MgPb2Sn2S5 in Imm2; DFT-HSE06; theoretical band gap 0.39 eV
rhombohedral CdSiF6 in R-3; DFT-r2SCAN (remark: without LO-TO splitting); highest zone-center phonon 710 cm-1